With TASK, we obtain for a Si dangling bond (backed by three Si, a centre of the Pb family) near the interface of Si(111)/SiO2 interface (1.1 Å into the Si from interface 1) (remark: one site in one model; the same calculation in HSE06 failed its lab check) a (0/-1) charge transition level above the Si VBM of 0.88 eV.

Calculations on near-interfacial nitrogen vacancy in the Si4O5N2/Si(001) system (3.7 Å into the amorphous Si4O5N2 from interface 2, at a site bonded to 3 Si) with HSE06 (remark: one site in one model; one charge is only metastable; the defect moves or rebonds away from this site; this method missed its lab check) yield a (+1/0) charge transition level above the Si VBM of 1.88 eV, an energy from the +1/0 defect level up to the conduction band minimum of silicon of -0.75 eV, a (+1/0) charge transition level above the a-Si4O5N2 VBM of 4.21 eV, a trap depth below the conduction band of amorphous Si4O5N2, +1/0 transition of 1.79 eV, a (+1/-1) charge transition level above the Si VBM of 1.36 eV and an energy from the +1/-1 defect level up to the conduction band minimum of silicon of -0.23 eV.

With r2SCAN, we obtain for interstitial H near the Si3N4/Si(001) interface (1.0 Å into the Si from interface 1, bonded to 1 N at charge +1, bonded to 1 Si at charge -1) (remark: one site in one model; one charge is only metastable; the same calculation in HSE06 missed its lab check) a (+1/0) charge transition level above the Si VBM of 0.77 eV.

Calculations on an O vacancy near the interface of HfO2/SiO2 on Si(001) (0.1 Å into the amorphous HfO2 from interface 2, the first interface of SiO2 with HfO2, at a site bonded to 2 Hf + 1 Si) with TASK (remark: one site in one model; one charge is only metastable; the glass itself may hold the carrier; a nearby site is lower; a lower state of another sort isn't counted; not converged with the cell's size; the same calculation in HSE06 missed its lab check) yield a (0/-1) charge transition level above the Si VBM of 1.32 eV.

Calculations on near-interfacial nitrogen vacancy in the Si2N2O/Si(001) system (4.6 Å into the amorphous Si2N2O from interface 2, at a site bonded to 3 Si) with HISS (remark: one site in one model; a metastable level in HSE06; the same calculation in HSE06 missed its lab check) yield a (0/-1) charge transition level above the Si VBM of 1.15 eV.

With HSE06, we obtain for a vacant O site with N introduced at the defect near the boundary between HfO2 and (001)-oriented Si (0.3 Å into the amorphous HfO2 from interface 1, the upper (001) face of Si against HfO2) (remark: one site in one model; includes a wider rearrangement of the stack; this method missed its lab check) a (+1/-1) charge transition level above the Si VBM of 0.64 eV.

With HISS, we obtain for near-interfacial oxygen vacancy in the Al2O3/Si(001) system (2.8 Å into the amorphous Al2O3 from interface 1, the upper (001) face of Si against Al2O3, at a site bonded to 3 Al) (remark: one site in one model; a nearby site is lower; a lower state of another sort isn't counted; a lower structure may be missing; the same calculation in HSE06 missed its lab check) a (+2/0) charge transition level above the Si VBM of 1.06 eV.